First-principles data

When an In atom (bonded to 5 O; 3.57 Å from the defect) at interstitial H (charge -1; as a hydroxyl; nearest metals In at 2.4 Å, In at 2.5 Å, In at 2.9 Å, Ga at 2.9 Å and Ga at 3.3 Å) in amorphous In-Ga-Zn oxide (In:Ga:Zn = 3:1:1) is calculated with DFT-r2SCAN (remark: not checked against measurements; a learned potential made the glass; metals trap two of the electrons, and in HSE06 such forms are almost never as stable as charge +1; without the cell's charged background, about 0.2 eV higher per unit of positive charge; with the core hole its sign may differ), the initial-state In 1s binding energy relative to the average for indium in the defect-free film is -0.10 eV and the In 1s binding energy shift in the initial-state approximation, relative to the same atom without the defect is -0.07 eV.
When an In atom (bonded to 6 O; to 5 O without the defect; 2.67 Å from the defect) at an O vacancy holding two H (charge +2; as one H on metal and a hydroxyl; the missing O was bonded to 1 In, 1 Ga and 1 Zn; nearest metals Ga at 1.6 Å, Zn at 2.0 Å, Zn at 3.0 Å, In at 3.0 Å and In at 3.6 Å) in amorphous InGaZnO4 of low density (5.24 g/cm³) is calculated with DFT-r2SCAN (remark: not checked against measurements; a learned potential made the glass; without the cell's charged background, about 0.2 eV higher per unit of positive charge; with the core hole its sign may differ), the initial-state In 1s binding energy relative to the average for indium in the defect-free film is 0.68 eV and the In 1s binding energy shift in the initial-state approximation, relative to the same atom without the defect is 0.41 eV.
We ran DFT-r2SCAN on an In atom (bonded to 6 O; 2.87 Å from the defect) at interstitial H (charge +1; as a hydroxyl; nearest metals In at 2.5 Å, Ga at 2.7 Å, In at 2.7 Å, In at 2.9 Å and Ga at 2.9 Å) in amorphous InGaZnO_x (In/Ga/Zn molar ratio 2/1/2) (remark: not checked against measurements; a learned potential made the glass; without the cell's charged background, about 0.2 eV higher per unit of positive charge; with the core hole its sign may differ) and found that its initial-state In 1s binding energy relative to the average for indium in the defect-free film is 0.21 eV and its In 1s binding energy shift in the initial-state approximation, relative to the same atom without the defect is 0.23 eV.
When an In atom (bonded to 6 O; 3.54 Å from the defect) at an O vacancy holding one H (charge +1; as H on metal; the missing O was bonded to 2 In and 1 Ga; nearest metals In at 2.0 Å, In at 2.2 Å, Ga at 2.9 Å, In at 3.3 Å and In at 3.9 Å) in amorphous InGaZnO_x (In/Ga/Zn molar ratio 4/1/1) is calculated with DFT-r2SCAN (remark: not checked against measurements; a learned potential made the glass; includes a lasting rearrangement of the glass; without the cell's charged background, about 0.2 eV higher per unit of positive charge; with the core hole its sign may differ), the initial-state In 1s binding energy relative to the average for indium in the defect-free film is 0.16 eV and the In 1s binding energy shift in the initial-state approximation, relative to the same atom without the defect is 0.11 eV.
We ran DFT-r2SCAN on an In atom (bonded to 6 O; 3.43 Å from the defect) at interstitial H (charge -1; as H on metal; nearest metals Ga at 1.7 Å, In at 2.0 Å, Ga at 3.3 Å, In at 3.3 Å and In at 3.4 Å) in a-InGaO (In:Ga = 1:1) (remark: not checked against measurements; a learned potential made the glass; usually not the lowest form at this charge; without the cell's charged background, about 0.2 eV higher per unit of positive charge; with the core hole its sign may differ) and found that its initial-state In 1s binding energy relative to the average for indium in the defect-free film is -0.29 eV and its In 1s binding energy shift in the initial-state approximation, relative to the same atom without the defect is -0.25 eV.
We ran DFT-r2SCAN on an In atom (bonded to 5 O and 1 H; to 6 O without the defect; 1.99 Å from the defect) at interstitial H (charge -1; as H on metal; nearest metals In at 1.9 Å, In at 2.0 Å, In at 2.4 Å, Ga at 2.7 Å and Ga at 3.2 Å) in a-InGaO (In:Ga = 2:1) (remark: not checked against measurements; a learned potential made the glass; usually not the lowest form at this charge; without the cell's charged background, about 0.2 eV higher per unit of positive charge; with the core hole its sign may differ) and found that its initial-state In 1s binding energy relative to the average for indium in the defect-free film is -0.21 eV and its In 1s binding energy shift in the initial-state approximation, relative to the same atom without the defect is 0.08 eV.
When an In atom (bonded to 5 O; to 4 O without the defect; 3.92 Å from the defect) at an O vacancy (charge 0; the missing O was bonded to 2 In and 1 Zn; nearest metals In at 1.7 Å, Zn at 2.0 Å, In at 2.2 Å, In at 3.1 Å and Zn at 3.8 Å) in amorphous In-Zn oxide (In:Zn = 1:1) is calculated with DFT-r2SCAN (remark: not checked against measurements; a learned potential made the glass; with the core hole its sign may differ), the initial-state In 1s binding energy relative to the average for indium in the defect-free film is 0.22 eV and the In 1s binding energy shift in the initial-state approximation, relative to the same atom without the defect is -0.11 eV.
We ran DFT-r2SCAN on an In atom (bonded to 6 O; to 5 O without the defect; 3.96 Å from the defect) at an O vacancy (charge 0; the missing O was bonded to 1 In, 1 Ga and 2 Zn; nearest metals In at 1.4 Å, Zn at 1.8 Å, Zn at 2.6 Å, Ga at 3.0 Å and Ga at 3.6 Å) in amorphous InGaZnO_x (In/Ga/Zn molar ratio 3/1/2) (remark: not checked against measurements; a learned potential made the glass; with the core hole its sign may differ) and found that its initial-state In 1s binding energy relative to the average for indium in the defect-free film is 0.45 eV and its In 1s binding energy shift in the initial-state approximation, relative to the same atom without the defect is 0.21 eV.